Crystal & System & Theory & Remark & Result \\
\hline
structurally distorted (100)-oriented cubic TaN with a bare surface & surface Ta atom (bonded to 5 N, and to Si of the adsorbate; 0.6 Å below the adsorbate-free surface's top heavy atom) beside reacted SiHCl3 (split into Cl2HSi (on Ta) and Cl (on Ta)), surface coverage 0.65 nm⁻² & PBEsol ΔSCF on r2SCAN+rVV10 geometries & its lab check passed, but had no case like this; the thin slab distorts; the surface is metastable, as it has a lower form; the slab is probably too thin, so it may be 0.4 eV off; other products may be lower & ΔBE(Ta 4f7/2) vs. the substrate peak -0.43 eV \\
adsorbate-free Mo (110) facet & Ta atom (in C8H24N4Ta; bonded to 4 N, and to 2 Mo of the surface) of reacted Ta(NMe2)5 (split into C8H24N4Ta (on Mo) and C2H6N (on Mo)), surface coverage 0.89 nm⁻² & PBEsol ΔSCF on r2SCAN+rVV10 geometries & not checked against measurements; other products may be lower; less sure for a transition metal in a compound & core-level Ta 4f7/2 binding-energy shift (relative to Ta bonded to 5 N in gaseous Ta(NMe2)5, after adding the adsorbate-free surface's work function) -0.73 eV \\
Si(100)-(2×1):H,OH with one of each on every dimer and all OH along the same edge of the row & Ta atom (bonded to 5 N, and to O of the surface) of intact adsorbed Ta(NMe2)5, surface coverage 0.85 nm⁻² & PBEsol ΔSCF on r2SCAN+rVV10 geometries & not checked against measurements; less sure for a transition metal in a compound & core-level Ta 4f7/2 binding-energy shift (relative to Ta bonded to 5 N in gaseous Ta(NMe2)5) -0.46 eV \\
OH-terminated amorphous SiO$_{2}$ (4.1 OH nm⁻²) & Ta atom (bonded to 5 F, and to O of the surface) of intact adsorbed TaF5, surface coverage 0.69 nm⁻² & HSE06 ΔSCF on r2SCAN+rVV10 geometries & not checked against measurements; one small patch, and a learned potential made the glass; the surface is metastable, as it has a lower form; less sure for a transition metal in a compound & E$_{B}$(Ta 4f7/2) − E$_{B}$(Ta 4f7/2 of Ta bonded to 5 F in gas-phase TaF$_{5}$) -1.40 eV \\
bare α-Al2O3(0001) & Ta atom (bonded to 5 Cl, and to 3 O of the surface) of intact adsorbed TaCl5, coverage 0.73 per nm² & HSE06 ΔSCF on r2SCAN+rVV10 geometries & not checked against measurements; less sure, as electrons probably drifted into a level that the hole pulls down; less sure for a transition metal in a compound & E$_{B}$(Ta 4f7/2) − E$_{B}$(Ta 4f7/2 of Ta bonded to 5 Cl in gas-phase TaCl$_{5}$) -1.36 eV \\
clean (110) surface of RuAl & Ta atom (bonded to 5 Cl, and to Al of the surface) of intact adsorbed TaCl5, surface coverage 1.00 nm⁻² & RPBE ΔSCF on r2SCAN+rVV10 geometries & not checked against measurements; at best metastable, as a reacted form is lower; less sure for a transition metal in a compound & Ta 4f7/2 CLS relative to Ta coordinated to 5 Cl in an isolated TaCl$_{5}$ molecule, with the pre-adsorption surface work function added -4.48 eV \\